[PBEsol] Hg2Sn2BiAs3 (C2, monoclinic): formation energy = 0.05 eV per atom
[r2SCAN] Mg2LaTaO6 (P21/c, monoclinic): calculated smallest direct gap = 4.670 eV
[r2SCAN] Pt3IrSi2 (Cm): calculated band gap = 0.00 eV
[vdW-DF3-opt1] Sc6P3TeSe2 (C2/m, monoclinic): volume = 19.8 Å³ per atom
[PBEsol] LaScIn2O6 (R-3, rhombohedral), +0.8% [11-20] uniaxial strain: volume = 15.0 Å³ per atom
[PBEsol+DMFT] PdPtBr6 (R-3, rhombohedral), cell parameters taken from NiPtBr6: largest lasting moment of a d shell in the paramagnet = 0.399 μB, largest instantaneous moment of a d shell = 0.976 μB, mass enhancement of the quasiparticles = 1.323
[LDA] Zn5S4Te (I-4, tetragonal): mean electron effective mass = 0.14 electron masses
[MACE-MPA-0 (machine-learned potential)] BaRh2Si (R-3m, rhombohedral): elastic constant C44 = 23.12 GPa, Poisson's ratio (Hill average) = 0.322, longitudinal speed of sound in a polycrystal = 3.912 km/s, transverse speed of sound in a polycrystal = 2.006 km/s, elastic Debye temperature = 237.3 K
[r2SCAN+D3(BJ)] HfTaNbC3 (Imm2, orthorhombic), -1% [100] uniaxial strain: calculated band gap = 0.00 eV
[MACE-MPA-0 (machine-learned potential)] Au2In (Fd-3m) (remark: without LO-TO splitting): highest zone-center phonon frequency = 187 cm⁻¹
[r2SCAN] Ba2ZrPtO6 (Fm-3m): volume = 13.9 Å³ per atom
[r2SCAN] gamma-P3N5 (Imm2), at 4 GPa: lowest optical phonon at the zone centre (negative if imaginary) = 270.3 cm⁻¹, mean lattice thermal conductivity at 300 K = 100.4 W/(m K), mean lattice thermal conductivity at 300 K with a single isotope of each element = 100.7 W/(m K)